First-principles data

La5Zn2Ga5 (C2/m) / r²SCAN / electrons per atom (filled shells, La 5d): 2.2 / band centre from the Fermi level (filled shells, La 5d): -1.68 eV / electrons per atom (filled shells, La 4f): 0.1 / band centre from the Fermi level (filled shells, La 4f): -1.06 eV / electrons per atom (filled shells, Zn 3d): 9.9 / band centre from the Fermi level (filled shells, Zn 3d): -7.36 eV
pinchite (Hg5O4Cl2) / r²SCAN / distance to the next valence band: 0.00 eV
Sr2Cu3AuGe4 (P-4m2) / r²SCAN / absorption of a small sphere in water (400 to 700 nm): 28 μm²/μm³ / absorption of a small sphere in water (700 to 1350 nm): 4.8 μm²/μm³
C13H11CdNO7 (P-1) / r2SCAN+rVV10 / volume: 9 Å³/atom
YRh5P2 (Immm) / r²SCAN / electrons per atom (filled shells, Y 4d): 1.9 / band centre from the Fermi level (filled shells, Y 4d): -2.73 eV / electrons per atom (filled shells, Rh 4d): 8.2 / band centre from the Fermi level (filled shells, Rh 4d): -2.83 eV / electrons per atom (filled shells, P 3p): 3.4 / band centre from the Fermi level (filled shells, P 3p): -5.44 eV
Cs2NaMo3F12 (R-3m) / r2SCAN+U / formation energy: -2.9 eV/atom
C12H13NO3 (P21) / r2SCAN+rVV10 / electrons per atom (filled shells, C 2p): 2.7 / band centre from the valence band top (filled shells, C 2p): -4.51 eV / electrons per atom (filled shells, H 1s): 0.7 / band centre from the valence band top (filled shells, H 1s): -4.86 eV / electrons per atom (filled shells, O 2p): 4.5 / band centre from the valence band top (filled shells, O 2p): -3.41 eV
Sc2Rh5B2P (P4/mbm) / r²SCAN / formation energy: -0.9 eV/atom
K2LiVO4 (C2/m) / r2SCAN shifted to the HSE06 gap / refractive index at long wavelengths: 1.75 / electronic permittivity: 3.08 / refractive index at 589 nm: 1.79 / birefringence at long wavelengths: 0.019 / birefringence at 589 nm: 0.020 / Abbe number: 33
Y2MnPt3Al4 (P-4m2) / r²SCAN / sizes of spin moments (with spin-orbit coupling, Mn): 3.66 μB
CsTlIBr (R3m) / r2SCAN+rVV10 / calculated band gap: 3.4 eV
Ce3HfO7 (Cmcm) / r2SCAN+U / nearest neighbours (Hf–O): 2.08 Å / nearest neighbours (Ce–O): 2.26 Å